Calculated properties

## Si2GeO6 in C222, +1% biaxial strain in the (010) plane
r²SCAN results
maximum first-shell bond length around silicon: 1.615 Å
out-of-plane strain normal to (010): -1.233 %

## orthorhombic Gd$_{2}$GeSi in Amm2, No. 38, biaxial ε$_{∥}$ = -1.6%, (001) plane
GGA-PBEsol results
maximum first-shell bond length around silicon: 2.521 Å
out-of-plane strain normal to (001): 0.758 %

## ZrTi$_3$Si$_2$Ge$_2$ in Pm, #6, pressurized to 4 GPa
r²SCAN results
maximum first-shell bond length around silicon: 2.804 Å
change in cell volume: -2.636 %

## α-zirconium monosilicide
GGA-PBEsol results
maximum first-shell bond length around silicon: 2.903 Å

## SnSiO4 in Cmmm, +1% biaxial strain in the (001) plane
GGA-PBEsol results
maximum first-shell bond length around silicon: 1.863 Å
out-of-plane strain normal to (001): -0.635 %

## titanium monosilicide (TiSi) in Cmmm, #65, +2% strain applied along the [010] axis
GGA-PBE results
maximum first-shell bond length around silicon: 2.866 Å
mean lateral strain ε$_{lat}$: -0.535 %

## TiPtSi$_2$ in Pmmm, #47
GGA-PBEsol results
maximum first-shell bond length around silicon: 2.831 Å

## Sn$_2$SiGeO$_8$ in Pmmm, #47, (001) biaxial strain, ε = -1%
GGA-PBEsol results
maximum first-shell bond length around silicon: 1.911 Å
out-of-plane strain normal to (001): 0.377 %

## Hf$_2$ZrSiO$_8$ in Cm, #8, pressurized to 2.5 GPa
GGA-PBE results
maximum first-shell bond length around silicon: 1.848 Å
change in cell volume: -4.632 %

## SnSi$_2$O$_6$ in C2, #5, (010) biaxial strain, ε = +1.2%
GGA-PBE results
maximum first-shell bond length around silicon: 1.652 Å
out-of-plane strain normal to (010): -0.321 %

## ordered PtGe$_{0.5}$Si$_{0.5}$ in Pmn2$_1$, #31, pressurized to 20 GPa
GGA-PBEsol results
maximum first-shell bond length around silicon: 2.521 Å
change in cell volume: -8.406 %

## ScInSi$_2$O$_7$ in C2, #5, (010) biaxial strain, ε = +2%
GGA-PBEsol results
maximum first-shell bond length around silicon: 1.653 Å
out-of-plane strain normal to (010): -2.131 %